formula	system	theory	remark	result
threefold-coordinated Si atom (Si_2O≡Si•) near the interface of La-doped HfO₂/SiO₂ on Si(001)	0.4 Å deep in Si, interface 4, bottom Si(001)/SiO₂ interface	DFT-r2SCAN	one site in one model; one charge is only metastable; the same calculation in HSE06 failed its lab check	+1/0 trap level above the silicon valence band edge -0.01 eV; 0/-1 trap level above the silicon valence band edge 0.89 eV
Si dangling bond (backed by two N and one O) with P in place of the Si near the interface of Si4O5N2 on Si(001)	4.1 Å into the a-Si₄O₅N₂ from interface 1	DFT-r2SCAN	one site in one model; one charge is only metastable; includes a wider rearrangement of the stack; the same calculation in HSE06 missed its lab check	0/-1 trap level above the silicon valence band edge 1.84 eV
interstitial H near the interface of Hf0.5Zr0.5O2/SiO2 on Si(001)	1.5 Å into the amorphous Hf0.5Zr0.5O2 from interface 3, the second interface of SiO2 with Hf0.5Zr0.5O2, bonded to 1 O at charge +1, bonded to 1 Hf at charge -1	TASK	one site in one model; one charge is only metastable; the same calculation in HSE06 missed its lab check	+1/0 trap level above the silicon valence band edge 2.10 eV; 0/-1 trap level above the silicon valence band edge -1.15 eV
Si dangling bond (backed by two Si and one O) with P in place of the Si near the interface of Al2O3 on Si(001)	0.6 Å deep in Si, interface 2, bottom Si(001)/Al₂O₃ interface	DFT-HSE06	one site in one model; this method missed its lab check	0/-1 trap level above the silicon valence band edge 0.06 eV; -1/-2 trap level above the silicon valence band edge 0.90 eV
interstitial H near the interface of SiO2 on Si(001) under 1.5% biaxial compression	5.7 Å from interface 1 in a-SiO₂, bonded to 1 O for q = +1 and to 1 Si for q = -1	DFT-HSE06	one site in one model; a metastable level; this method missed its lab check	0/-1 trap level above the silicon valence band edge 0.25 eV; (0/-1) charge transition level below the CBM of Si 0.70 eV; defect level (0/-1) above EV of a-SiO₂ 4.10 eV; separation between the amorphous SiO₂ conduction-band edge and the 0/-1 trap level, EC − Et 3.37 eV
V_N + O near the Si₃N₄/Si(001) interface	Si side of interface 1, d = 0.1 Å	DFT-HSE06	one site in one model; one charge is only metastable; this method missed its lab check	0/-1 trap level above the silicon valence band edge 1.20 eV
interstitial hydrogen near the interface between HfO₂ and Si(001)	3.7 Å from interface 1 into the Si, upper Si(001)–HfO₂ interface, q = +1: bonded to 2 Si, q = -1: bonded to 1 Si	DFT-HSE06	one site in one model; its depth differs with its charge; this method missed its lab check	+1/-1 trap level above the silicon valence band edge 0.81 eV; (+1/-1) charge transition level below the CBM of Si 0.32 eV; defect level (+1/-1) above EV of a-HfO₂ 3.02 eV; separation between the amorphous HfO₂ conduction-band edge and the +1/-1 trap level, EC − Et 2.53 eV
O-vacancy defect near the interface between Si₂N₂O and Si(001)	site in the amorphous Si₂N₂O film, 2.3 Å off interface 2, CN = 2 (Si)	HISS	one site in one model; one charge is only metastable; includes a wider rearrangement of the stack; the same calculation in HSE06 missed its lab check	+2/0 trap level above the silicon valence band edge -0.41 eV; +1/0 trap level above the silicon valence band edge -0.89 eV
H interstitial near the interfaces of ZrO₂ on SiO₂ on Si(001)	1.0 Å into the Si from interface 1, the upper (001) face of Si against SiO2, bonded to 2 Si at charge +1, bonded to 1 Zr at charge -1	TASK	one site in one model; one charge is only metastable; a lower state of another sort isn't counted; its depth differs with its charge; the same calculation in HSE06 missed its lab check	0/-1 trap level above the silicon valence band edge -1.47 eV